{"formula": "Sr2Ag4GaSn3", "sg": "No. 21", "case": "Na_Sr defect, 1 in every 6 substituted", "xc": "r2SCAN", "remark": "doubtful: the k-mesh, or the interpolation on it, may be too coarse", "lattice constant a [Å]": 6.388, "lattice constant b [Å]": 6.461, "lattice constant c [Å]": 11.82, "change in volume per atom [%]": -0.577}
{"formula": "Sc2AsO", "sg": "No. 166", "case": "Si_As defect, 1 in every 7 substituted", "xc": "r2SCAN", "lattice constant a [Å]": 3.510, "lattice constant c [Å]": 17.34, "mean distance from the doped site to its 6 nearest neighbours [Å]": 2.585, "change in volume per atom [%]": 0.038}
{"formula": "SrRh2B2N", "sg": "No. 139", "xc": "r2SCAN", "lattice constant a [Å]": 3.850, "lattice constant c [Å]": 10.16}
{"formula": "K2MoO2S2", "sg": "No. 15", "case": "Sb_S defect, 1 in every 8 substituted", "xc": "r2SCAN", "lattice constant a [Å]": 11.37, "lattice constant b [Å]": 7.009, "lattice constant c [Å]": 9.740, "mean distance from the doped site to its nearest neighbour [Å]": 2.623, "change in volume per atom [%]": 2.511}